Simulation summary

Q: What does SevenNet-0 (machine-learned potential) give for Pd$_4$NiAl$_5$ [P4/mmm, #123]?
A: The lowest ω$_{opt}$(Γ) (< 0 if imaginary) is 49.09 cm⁻¹.

Task: estimate the r2SCAN meta-GGA result for WCr$_3$Al$_2$C$_2$ [P3m1, #156].
Answer: lowest ω$_{opt}$(Γ) (< 0 if imaginary) 84.48 cm⁻¹

Q: What does DFT (PBEsol) give for Ru$_5$Pt [P-6m2, #187]?
A: The lowest ω$_{opt}$(Γ) (< 0 if imaginary) is 72.48 cm⁻¹.

Q: What does EAM (force field) give for Ta$_5$Mo [P-3m1, #164]?
A: The lowest ω$_{opt}$(Γ) (< 0 if imaginary) is 94.91 cm⁻¹.

Q: What does PET-OMat-S (machine-learned potential) give for Fe$_4$RhPd$_4$ [I4/mmm, #139]?
A: The lowest ω$_{opt}$(Γ) (< 0 if imaginary) is 89.14 cm⁻¹.

Q: What does SevenNet-l3i5 (machine-learned potential) give for CuSnSb [P3m1]?
A: The lowest ω$_{opt}$(Γ) (< 0 if imaginary) is 75.52 cm⁻¹.

Task: estimate the DFT (PBEsol) result for InAl$_4$As$_3$Sb$_2$ [Cm, #8].
Answer: lowest ω$_{opt}$(Γ) (< 0 if imaginary) 49.74 cm⁻¹

Q: What does MEAM (force field) give for Fe$_3$Co$_2$Ni$_2$ [R3m, #160]?
A: The lowest ω$_{opt}$(Γ) (< 0 if imaginary) is 53.56 cm⁻¹.

Q: What does PET-OMat-S (machine-learned potential) give for LaCoNiP$_2$ [I-4m2, #119]?
A: The lowest ω$_{opt}$(Γ) (< 0 if imaginary) is 111.0 cm⁻¹.

Task: estimate the PET-MAD-S 1.6 (machine-learned potential) result for YScAu$_2$Ge$_2$ [P3m1, #156].
Answer: lowest ω$_{opt}$(Γ) (< 0 if imaginary) 70.42 cm⁻¹

Task: estimate the DFT (PBEsol) result for Mg4Pt5Cu [P4/mmm].
Answer: lowest ω$_{opt}$(Γ) (< 0 if imaginary) 46.90 cm⁻¹

Q: What does PET-OMAD-S (machine-learned potential) give for Ti$_3$Pd$_7$ [C2/m, #12]?
A: The lowest ω$_{opt}$(Γ) (< 0 if imaginary) is 84.89 cm⁻¹.

Task: estimate the SevenNet-l3i5 (machine-learned potential) result for Mg$_4$MnPd$_5$ [P4/mmm, #123] (remark: not the ground state).
Answer: lowest ω$_{opt}$(Γ) (< 0 if imaginary) 41.77 cm⁻¹

Task: estimate the DFT (PBEsol) result for Ti$_2$Mo$_2$N$_3$ [I4/mmm, #139].
Answer: lowest ω$_{opt}$(Γ) (< 0 if imaginary) 133.0 cm⁻¹

Task: estimate the PET-OMat-S (machine-learned potential) result for NbV$_4$Fe$_5$ [P4/mmm, #123].
Answer: lowest ω$_{opt}$(Γ) (< 0 if imaginary) 69.20 cm⁻¹

Task: estimate the DFT (PBEsol) result for trigonal RhCoCu₂Al₆ [P3m1, #156].
Answer: lowest ω$_{opt}$(Γ) (< 0 if imaginary) 92.31 cm⁻¹

Task: estimate the DFT (PBEsol) result for W$_2$RuIr$_4$Cu [P3m1, #156].
Answer: lowest ω$_{opt}$(Γ) (< 0 if imaginary) 45.74 cm⁻¹

Q: What does MACE-MPA-0 (machine-learned potential) give for MgNb$_2$S$_4$ [Pnnm, #58]?
A: The lowest ω$_{opt}$(Γ) (< 0 if imaginary) is 58.19 cm⁻¹.

Q: What does DFT (PBEsol) give for Pt$_2$PdSn$_6$ [P-3m1, #164]?
A: The lowest ω$_{opt}$(Γ) (< 0 if imaginary) is 41.60 cm⁻¹.

Q: What does DFT (PBEsol) give for Ti$_6$Co$_7$ [R-3m, #166]?
A: The lowest ω$_{opt}$(Γ) (< 0 if imaginary) is 96.95 cm⁻¹.

Q: What does DFT (PBEsol) give for MnRh$_5$In$_4$ [P4/mmm, #123]?
A: The lowest ω$_{opt}$(Γ) (< 0 if imaginary) is 59.86 cm⁻¹.

Q: What does PET-MAD-S 1.6 (machine-learned potential) give for LaPtPdAl2 [P4/nmm]?
A: The lowest ω$_{opt}$(Γ) (< 0 if imaginary) is 47.29 cm⁻¹.

Task: estimate the MACE-MPA-0 (machine-learned potential) result for WNi$_2$ [P6/mmm, #191].
Answer: lowest ω$_{opt}$(Γ) (< 0 if imaginary) 104.4 cm⁻¹

Task: estimate the DFT (PBEsol) result for MgYPdAg [F-43m, #216].
Answer: lowest ω$_{opt}$(Γ) (< 0 if imaginary) 72.20 cm⁻¹

Task: estimate the PET-OMat-S+D3(BJ) (machine-learned potential) result for SrMg2H6 [P-31m].
Answer: lowest ω$_{opt}$(Γ) (< 0 if imaginary) 104.6 cm⁻¹

Task: estimate the DFT (PBEsol) result for Zr$_4$GeSi [P4/mcc, #124].
Answer: lowest ω$_{opt}$(Γ) (< 0 if imaginary) 129.2 cm⁻¹

Task: estimate the PET-OMAD-S (machine-learned potential) result for Ge$_9$C [Cm, #8].
Answer: lowest ω$_{opt}$(Γ) (< 0 if imaginary) 65.60 cm⁻¹

Task: estimate the DFT (PBEsol) result for KNaPdS$_2$ [Cmc2$_1$, #36].
Answer: lowest ω$_{opt}$(Γ) (< 0 if imaginary) 50.62 cm⁻¹

Q: What does PET-MAD-S 1.6 (machine-learned potential) give for FrK$_2$NbO$_4$ [I-42m, #121]?
A: The lowest ω$_{opt}$(Γ) (< 0 if imaginary) is 54.02 cm⁻¹.

Task: estimate the PET-OMAD-S (machine-learned potential) result for Ge3Si2C [P3m1].
Answer: lowest ω$_{opt}$(Γ) (< 0 if imaginary) 74.62 cm⁻¹

Q: What does SevenNet-l3i5 (machine-learned potential) give for LaRuCo2 [R3m]?
A: The lowest ω$_{opt}$(Γ) (< 0 if imaginary) is 45.33 cm⁻¹.

Q: What does PET-OMat-S (machine-learned potential) give for Zr2RhAu6 [C2/m]?
A: The lowest ω$_{opt}$(Γ) (< 0 if imaginary) is 57.02 cm⁻¹.